Simulation summary

Q: What does r²SCAN give for TlSr4O5 (thallium strontium oxide) (I4/m, no. 87)?
A: The elongation of the equilibrium shape is 1, the flatness of the equilibrium shape is 1.12, the share of the equilibrium shape on its main form of face is 56 %, the mean surface energy of the equilibrium shape is 0.52 J/m², the formation energy of a 5 nm particle is -2.426 eV per atom and the sphericity of the equilibrium shape is 0.82.

Task: estimate the r²SCAN+rVV10 result for indium monoselenide (Pnnm, no. 58).
Answer: energy of formation -0.6 eV per atom
Measurements on InSe (phase not stated) find a formation enthalpy of -28 kcal/mol (298 K).

Q: What does r²SCAN give for the SnGe4Si5(301) surface (I-4, no. 82) (remark: may be polar)?
A: The surface energy is 1.3 J/m².

Task: estimate the GGA-PBEsol result for LaRhAuSi (lanthanum rhodium gold silicide) (Cmcm, no. 63).
Answer: net moment 0.0 μB per atom

Q: What does r²SCAN give for YAg4SnSb2Te8 (C2/m, no. 12)?
A: The shear modulus is 20 GPa and the Young's modulus is 54 GPa.

Q: What does r²SCAN give for AlSiCN (P3m1, no. 156)?
A: The shear modulus is 161 GPa and the Young's modulus is 388 GPa.

Task: estimate the r²SCAN+rVV10 result for the TlAl3(BO3)4(10-11) surface (R32, no. 155).
Answer: semilocal ionisation energy 8.01 eV and semilocal electron affinity 5.90 eV

Q: What does r²SCAN+U give for Ca4VO5 (calcium vanadium oxide) (I4/m, no. 87)?
A: The bulk modulus is 126 GPa.

Task: estimate the r²SCAN result for intermetallic Cs2Rb (P4_2/mnm, no. 136).
Answer: largest atomic moment 0.03 μB, magnetisation 0.00 T and size of the spin polarisation at Fermi level 0.00 %

Q: What does r²SCAN give for the BaPb3Co5Mn3F24(010) surface (P1, no. 1) (remark: may be polar)?
A: The surface energy is 0.4 J/m².

Q: What does r²SCAN give for Ca8Sn2Te9 (P-3m1)?
A: The net moment is 0.0 μB per atom.

Task: estimate the r²SCAN result for Ba2Ir3O10 (barium iridium oxide) (C2/m, no. 12).
Answer: largest atomic moment 0.83 μB, magnetisation 0.00 T and size of the spin polarisation at Fermi level 0.00 %

Task: estimate the HSE result for MgHfO3 (R-3).
Answer: volume 11 Å³ per atom

Task: estimate the r²SCAN result for wurtzite beryllium selenide.
Answer: shear modulus 56 GPa and Young's modulus 136 GPa

Q: What does r²SCAN+rVV10 give for Bi2Sc3SbO12 (Cmmm, no. 65)?
A: The net moment is 0.0 μB per atom.

Q: What does r²SCAN+rVV10 give for Al2Te2Se (Cc, no. 9)?
A: The density is 4.31 g/cm³, the energy above competing phases is 20 meV/atom and the cohesive energy is 3.70 eV/atom.

Task: estimate the r²SCAN result for NbRh5P (niobium rhodium phosphide) (P4/mmm, no. 123).
Answer: bulk modulus 259 GPa

Q: What does r²SCAN give for the (210) facet of NbNiSi (niobium nickel silicide) (Pnma, no. 62) (without spin polarization)?
A: The work function is 4.6 eV.

Q: What does r²SCAN+rVV10, for its lowest face give for Sc5SnB8Sb (P3m1, no. 156)?
A: The surface energy is 0.51 J/m² and the work function is 4.84 eV.

Q: What does an optimally tuned hybrid (PBE-based) give for MgBe12C5N2 (R-3m)?
A: The calculated excess of the least direct gap over the band gap, by the optimally tuned hybrid is 2.14 eV, the tuned share of exact exchange at short range is 27.6 % and the spread of the Wannier function that it's tuned on is 1.89 Å².

Task: estimate the r²SCAN result for the intermetallic YPdIn2(170) surface (Cmcm, no. 63).
Answer: work function 3.6 eV

Task: estimate the r²SCAN result for a neutral vacancy on the Ag sublattice in Ba4AgHgGeSb (P4/mmm, no. 123).
Answer: change of the net moment by a vacancy 0.00 μB

Task: estimate the HSEsol result for CaZnSiO4 (Pnma, no. 62).
Answer: volume 12 Å³ per atom

Task: estimate the r²SCAN result for the (310) surface of YFe4Pt2 (P42/mnm).
Answer: work function 3.8 eV